Computed values

Q: What does DFT-LDA give for Ca₇As₃O₂ (space group I4/mmm)?
A: The energy of formation is -1.84 eV/atom.

Q: What does PET-MAD-S 1.6 (machine-learned potential) give for Mg2Zn3SSe4 (space group R3m)?
A: The shear modulus (Hill average) is 24.11 GPa, the Young's modulus (Hill average) is 63.27 GPa, the elastic constant C11 is 94.44 GPa, the elastic constant C12 is 37.98 GPa, the elastic constant C13 is 33.09 GPa and the elastic constant C33 is 107.4 GPa.

Task: estimate the GGA-PBEsol result for C₄H₁₂CdI₂N₄O₄ (space group Fdd2).
Answer: theoretical band gap 3.54 eV

Q: What does r²SCAN give for MoSn2S3Se3 (space group R3) (remark: doubtful: it includes the strain energy of another functional's geometry)?
A: The energy of formation is -0.46 eV/atom.

Task: estimate the PET-OMat-S (machine-learned potential) result for Rb₃SbSeTe₃ (space group R3m).
Answer: bulk modulus 9 GPa

Task: estimate the rVV10+SOC result for SrGe₂Te₃ (space group P3̄m1).
Answer: elastic Debye temperature 235.8 K

Task: estimate the GGA-PBEsol result for Zr₅TaSi₄ (space group P4/m).
Answer: energy of formation -0.93 eV/atom

Q: What does PET-OMAD-S (machine-learned potential) give for Cd₂Sn₄Se₅Te (space group P3m1)?
A: The energy of formation is -0.42 eV/atom.

Task: estimate the HSE result for Pt₂ZnGe₂ (space group P3̄m1) (under an applied pressure of 2 GPa).
Answer: theoretical band gap 0.00 eV

Q: What does r2SCAN-L give for CuCr₅Se₈ (space group F4̄3m) ((001) plane strained biaxially by +2.4%, remaining dimensions unchanged)?
A: The net moment is 1.07 μB/atom.

Q: What does HSE12 give for Mg4ZnCdO6 (space group C2) (-1% uniaxial strain along [010])?
A: The theoretical smallest direct gap is 4.476 eV.

Task: estimate the r2SCAN+D3(BJ) result for C₁₀H₇F₂N₃O (space group P1̄) (under an applied pressure of 0.5 GPa) (remark: doubtful).
Answer: hole mass (harmonic mean over directions) 2.099 m_e